compound  space group  case  theory  remark  result
tetragonal SrScSb  P4/nmm  point defect Sc_Sb×, 24-site supercell  optB88-vdW  -  density of states within about 0.4 eV of the Fermi level 1.189 states/eV per atom
cubic IrRhZnGa (110) surface  F4̄3m  6.3 Å thick  r²SCAN  -  density of states within about 0.2 eV of the Fermi level 0.502 states/eV per atom
monoclinic SrCa₄Ag₂ (001) surface  P2₁/m  8.2 Å thick  r²SCAN  doubtful  density of states within about 0.2 eV of the Fermi level 0.676 states/eV per atom
hexagonal Y₃PtAl₃Ge₂ (101̄0) surface  P6̄2m  18.0 Å thick  r²SCAN+D3(BJ)+SOC  -  surface energy 1.30 J/m²
Ga3AlP2As2  Fmm2  neutral As vacancy, 32-atom cell, from the pure elements  SCAN  doubtful: it includes the strain energy of another functional's geometry  formation energy 3.67 eV
rhombohedral InBP₂  R3m  point defect Ga_In (site 2 of 2), 1/8 substitution  r²SCAN  -  lattice constant a 3.657 Å; lattice constant c 37.22 Å; mean distance from the doped site to its 4 nearest neighbours 2.319 Å; change in volume per atom -1.685 %
Ir3Rh  P63/mmc  (0001) surface, 11.0 Å film  WC  -  density of states within about 0.2 eV of the Fermi level 1.377 states/eV per atom
lime (CaO)  -  point defect Sc_Ca, dopant: Sc, 12.5%  HSE  doubtful  net spin moment of the cell 0.250 μB; largest spin moment on one atom 0.114 μB
tetragonal ordered CoIn₀.₂Al₀.₈  P4/mmm  -  GGA-PBEsol  -  elastic constant C33 278.3 GPa; elastic constant C44 131.4 GPa; Poisson's ratio (Hill average) 0.248; longitudinal speed of sound in a polycrystal 6.779 km/s; transverse speed of sound in a polycrystal 3.924 km/s; elastic Debye temperature 567.8 K
tetragonal yttrium tetraboride (YB₄)  P4/mbm  point defect P_B (site 1 of 3), 1/32 substitution  r²SCAN  -  substitution energy 3.59 eV
rhombohedral Y₄CuZn₂Ga  R3̄m  -  MACE-MPA-0 (machine-learned potential)  -  lowest optical phonon at the zone centre (negative if imaginary) 64.01 cm⁻¹
ordered Hf₀.₅Zr₀.₅Ag  -  thin film exposing the (110) face, thickness ≈ 7 Å  HSE  -  work function 4.17 eV